single Ru adatom at a B step (with a triangular microfacet) of fcc Co(111) by RPBE → shortest distance to an Co atom at the bottom of the step 2.45 angstrom, q_B at the foot of the step -0.19 e, magnitude of the Hirshfeld spin moment at the step's foot 1.89 μ_B